First-principles data

We ran PET-OMat-S (machine-learned potential) on HgSnBi₂ (R-3m) (remark: doubtful: it relaxed to a cell whose proportions differ from the given one's by over 8%) and found that its minimum optical phonon frequency ω_min at the Γ point (imaginary modes negative) is 43.62 cm^-1.
When ordered LiMg₀.₅Zn₀.₅N (R3m) is calculated with PBEsol, the minimum optical phonon frequency ω_min at the Γ point (imaginary modes negative) is 199.5 cm^-1.
When SrLaCo (Cmcm) is calculated with PET-OMat-S (machine-learned potential), the minimum optical phonon frequency ω_min at the Γ point (imaginary modes negative) is 43.08 cm^-1.
We ran rVV10 on Ge₂SbSe₃ (P2₁/m) and found that its minimum optical phonon frequency ω_min at the Γ point (imaginary modes negative) is 32.01 cm^-1.
When MgYCuP₂ (P3m1) is calculated with PET-OMat-S (machine-learned potential), the minimum optical phonon frequency ω_min at the Γ point (imaginary modes negative) is 82.66 cm^-1.
When MgHg2SSe2 (Cmc21) is calculated with PBEsol, the minimum optical phonon frequency ω_min at the Γ point (imaginary modes negative) is 23.64 cm^-1.
When Co₂PtNi₂Al₅ (P4/mmm) is calculated with MACE-MPA-0 (machine-learned potential), the minimum optical phonon frequency ω_min at the Γ point (imaginary modes negative) is 64.70 cm^-1.
When SrPt₄Ga₂ (P4₂/mnm) is calculated with MACE-MPA-0 (machine-learned potential), the minimum optical phonon frequency ω_min at the Γ point (imaginary modes negative) is 59.03 cm^-1.